Calculated properties

crystal	system	method	remark	result
substrate-free ZrO2 film 8 cation layers thick, cut parallel to the (-101) plane of the monoclinic P21/c crystal	biaxial strain ε = -3%, bare surfaces	one-shot HSE06 on r2SCAN+rVV10 orbitals and geometries	not checked against measurements	E_surf (mean of both faces, relative to the equally strained crystal) 1.3 J m-2; relative energy (unstrained monoclinic P21/c bulk taken as zero) 386.1 meV per cation; bulk energy change from the unstrained monoclinic (P21/c) phase to the parent crystal at the slab's strain 50.6 meV per cation
a free-standing (112) film of 8 cation layers cut from tetragonal (P42/nmc) HfO2	indexed on a 3.6 × 3.6 × 5.2 Å cell, with 1 × (O replaced by 2 F) on each face per 36 Å² cell	LDA on r2SCAN+rVV10 geometries	not checked against measurements; it may have no barrier to the lower form; only metastable	E_surf (mean of both faces, relative to the crystal and free HF and H2O at 0 K) 0.5 J m-2; energy with respect to the bulk monoclinic (P21/c) phase and isolated HF and H2O molecules at 0 K 254.2 meV per cation; E(products) − E(reactants) per O replaced by 2 F when the clean slab reacts with HF and liberates H2O -3.224 eV; abs(E_vac(top face) − E_vac(bottom face)) 0.02 eV
unsupported 8-cation-layer (111) slab cleaved from ferroelectric o-Hf0.5Zr0.5O2 (Pca21)	P ∥ c, alt. Hf/Zr planes, F⁻ ads. on (+) face, O swapped for F on (−) face, 1 each per 45 Å²	PBEsol on r2SCAN+rVV10 geometries	not checked against measurements	E_surf (mean of both faces, relative to the crystal and free HF and H2O at 0 K) 0.8 J m-2; energy with respect to the bulk monoclinic (P21/c) phase and isolated HF and H2O molecules at 0 K 198.7 meV per cation; energy of the uncleaved crystal above the bulk monoclinic phase (space group P21/c) 55.2 meV per cation; formation energy per surface charge pair from the bare film and HF, with H2O as byproduct (negative values are favorable) -3.560 eV; vacuum level on the side the polarization points toward minus that on the opposite side 0.63 eV